| crystal | symmetry | method | result |
|---|---|---|---|
| Ca8CuGa2 | C2/m | r²SCAN | CIE 1976 lightness 78; redness (a*) 0.00; b* -1; C*_ab 1 |
| Bi3InO7 | C222_1 | r²SCAN | CBM effective mass 1.50 m_0 |
| Ag2Au3In | Cmmm | r²SCAN | orbital-resolved DOS at E_F for Ag 4d (eV⁻¹ per Ag atom) 0.050; orbital-resolved DOS at E_F for Au 5d (eV⁻¹ per Au atom) 0.088; orbital-resolved DOS at E_F for In 5s (eV⁻¹ per In atom) 0.16; orbital-resolved DOS at E_F for In 5p (eV⁻¹ per In atom) 0.41 |
| KCr(C2O4)2·2H2O | C2/m | r2SCAN+U | VBM offset between the two spin channels 0.29 eV; opposite-spin conduction band edge above the CBM 0.07 eV |
| CrP2O7 | P21 | r2SCAN+U | distance between the nearest phosphorus and oxygen atoms 1.50 Å; distance between the nearest chromium and oxygen atoms 1.87 Å |
| Fr5H3I2 | C2/m | r2SCAN+rVV10 | energy above the hull (EAH) 37 meV per atom; mass per unit volume 5.20 g/cc; DFT+SOC formation energy -0.795 eV atom⁻¹ |
| K2BiInS4 | P2/m | r2SCAN+rVV10 | electron effective mass m_n* (density of states) 0.32 m_0; CB effective density of states at room temperature 4.5e+18 per cm³; splitting between the lowest and second-lowest conduction bands 0.52 eV; valence-band hole effective mass 1.4 m_0; m*_DOS,h 3.4 m_0; hole effective density of states (Nv) at room temperature 1.6e+20 per cm³ |
| GdInF6 | Fm-3m | r²SCAN | electron effective mass m_n* (density of states) 0.83 m_0; CB effective density of states at room temperature 1.9e+19 per cm³; energy difference from the first conduction band to the next with the same spin 2.29 eV; energy offset to the CBM of the other spin channel 0.12 eV; valence-band hole effective mass 2.7 m_0; m*_DOS,h 11 m_0 |
| ordered Rb0.25Na0.75NO3 | R32 | r²SCAN | Na quadrupolar coupling constant C_Q (absolute value) 0.548 MHz; highest Na NQR frequency 0.295 MHz |
| LiV(HPO4)(PO4) | P21 | r2SCAN+U | hole effective mass m_h* at 13° from [001] 6.6 m_0; hole effective mass along the b axis 6.7 m_0; hole mass 13° off the bc-plane normal 16 m_0 |
| Cs4RbNaAs2 | P-6m2 | r2SCAN+rVV10 | avg. Bader charge (Cs) 0.61 e; avg. Bader charge (Rb) 0.66 e; avg. Bader charge (Na) 0.75 e; avg. Bader charge (As) -1.93 e |
| La4FeAu | C2/c | r²SCAN | plasma frequency ω_p 1.80 eV; rms band velocity at the Fermi level 2.04 ×10⁵ m/s; interconnect figure of merit ρλ 33.1 ×10⁻¹⁶ Ω m²; smallest intraband plasma frequency 1.65 eV; largest principal plasma frequency 1.91 eV; resistivity × MFP along the best axis 29.5 ×10⁻¹⁶ Ω m² |